Calculated properties

RPBE run on antifluorite Be₂B finished: mean density of states in a window of roughly ±0.2 eV centred on EF = 0.249 states/eV per atom, average vF = 9.626 10⁵ m/s
LDA run on FeNi, film, in (110) orientation,, ≈9-Å-thick layer, film plane {100} in the underlying cubic frame, outermost Fe exchanged for Ru (remark: doubtful) finished: mean density of states in a window of roughly ±0.2 eV centred on EF = 1.655 states/eV per atom
LDA run on CdSb₄ (001) surface (#14), 13.6 Å slab finished: mean density of states in a window of roughly ±0.2 eV centred on EF = 0.141 states/eV per atom
PBE run on PtTe₂ (101̄0) surface (#164), 14.0 Å slab finished: mean density of states in a window of roughly ±0.2 eV centred on EF = 0.394 states/eV per atom
r²SCAN+D3(BJ) run on tetragonal SnP (100) surface, 11.5 Å slab finished: mean density of states in a window of roughly ±0.2 eV centred on EF = 0.290 states/eV per atom
r2SCAN run on TiPtSiGe (Pmc21), (010) surface, 19.6 Å film finished: mean density of states in a window of roughly ±0.2 eV centred on EF = 0.587 states/eV per atom
PBEsol run on fcc Pd (111) surface, 4.5 Å slab finished: mean density of states in a window of roughly ±0.2 eV centred on EF = 2.383 states/eV per atom
r2SCAN run on TaTiC₂ (#123) finished: mean density of states in a window of roughly ±0.2 eV centred on EF = 0.282 states/eV per atom, average vF = 7.268 10⁵ m/s
PBEsol run on Si₃C (#160) finished: mean density of states in a window of roughly ±0.2 eV centred on EF = 0.223 states/eV per atom, average vF = 8.120 10⁵ m/s
PW91 run on B2 AgSc (110) surface, 4.8 Å slab finished: mean density of states in a window of roughly ±0.2 eV centred on EF = 1.270 states/eV per atom
PBEsol run on Mn3Sn (P63/mmc), (0001) surface, 6.4 Å film finished: mean density of states in a window of roughly ±0.2 eV centred on EF = 1.312 states/eV per atom, spin polarization near EF = -4.46 %, maximum local spin moment = 2.354 μB
PBEsol run on Cu₄Co (100) surface (#12), 14.6 Å slab finished: mean density of states in a window of roughly ±0.2 eV centred on EF = 0.788 states/eV per atom, spin polarization near EF = -56.79 %, maximum local spin moment = 1.576 μB
PBE+D3(BJ) run on CoFeO₄ (#10), 2D sheet, 1 layer thick finished: mean density of states in a window of roughly ±0.2 eV centred on EF = 0.585 states/eV per atom, spin polarization near EF = -92.59 %, maximum local spin moment = 2.038 μB
PBE run on Pb₂CGe (101̄0) surface (#186), 10.7 Å slab finished: mean density of states in a window of roughly ±0.2 eV centred on EF = 0.407 states/eV per atom
optB88-vdW run on LaSr (#187) finished: mean density of states in a window of roughly ±0.2 eV centred on EF = 1.646 states/eV per atom, average vF = 2.188 10⁵ m/s
PBEsol run on HfZr2N3 (I4/mmm), (001) surface, 20.6 Å film finished: mean density of states in a window of roughly ±0.2 eV centred on EF = 0.342 states/eV per atom
WC run on V₂CP MAX phase (112̄0) surface, 4.6 Å slab finished: mean density of states in a window of roughly ±0.2 eV centred on EF = 0.811 states/eV per atom
r²SCAN+rVV10 run on C54 TiGe₂ (010) surface (#70), 4.3 Å slab finished: mean density of states in a window of roughly ±0.2 eV centred on EF = 0.607 states/eV per atom
PBE run on CrMo₃N₄ (112̄0) surface (#187), 7.0 Å slab (remark: doubtful) finished: mean density of states in a window of roughly ±0.2 eV centred on EF = 0.609 states/eV per atom
LDA run on Pt2In3Al (Cmmm), (010) surface, 12.5 Å film finished: mean density of states in a window of roughly ±0.2 eV centred on EF = 0.523 states/eV per atom
PBE run on PtTiSi₂ (100) surface (#31), 8.0 Å slab finished: mean density of states in a window of roughly ±0.2 eV centred on EF = 0.471 states/eV per atom
PBEsol run on CdFeNa₂As₂ (001) surface (#115), 21.6 Å slab finished: mean density of states in a window of roughly ±0.2 eV centred on EF = 0.730 states/eV per atom, spin polarization near EF = -69.14 %, maximum local spin moment = 2.953 μB
PW91 run on CoSi₂, film, in (111) orientation,, thickness ≈ 12 Å, Ti substituted for the outermost Si (remark: doubtful) finished: mean density of states in a window of roughly ±0.2 eV centred on EF = 0.773 states/eV per atom
LDA run on hcp Au (P63/mmc), (0001) surface, 7.3 Å film finished: mean density of states in a window of roughly ±0.2 eV centred on EF = 0.326 states/eV per atom
PBE+rVV10L+U run on ε-TiO (101̄0) surface, 7.1 Å slab finished: mean density of states in a window of roughly ±0.2 eV centred on EF = 0.472 states/eV per atom
LDA run on TiTa2N3 (I4/mmm), (001) surface, 19.5 Å film finished: mean density of states in a window of roughly ±0.2 eV centred on EF = 0.434 states/eV per atom
LDA run on hcp Rh (0001) surface (#194), 15.2 Å slab finished: mean density of states in a window of roughly ±0.2 eV centred on EF = 1.751 states/eV per atom
PBE run on Pt₄Ru (001) surface (#71), 20.7 Å slab finished: mean density of states in a window of roughly ±0.2 eV centred on EF = 1.163 states/eV per atom
PBE run on PtSn4 (Ccce) finished: mean density of states in a window of roughly ±0.2 eV centred on EF = 0.314 states/eV per atom
PBE run on hcp Ru (112̄0) surface (#194), 5.4 Å slab finished: mean density of states in a window of roughly ±0.2 eV centred on EF = 1.604 states/eV per atom
PBE run on Ru₂TaTi (#123) finished: mean density of states in a window of roughly ±0.2 eV centred on EF = 0.826 states/eV per atom, average vF = 2.967 10⁵ m/s
r²SCAN+rVV10 run on WNbGe₂Si₂ (010) surface (#8), 9.8 Å slab finished: mean density of states in a window of roughly ±0.2 eV centred on EF = 0.469 states/eV per atom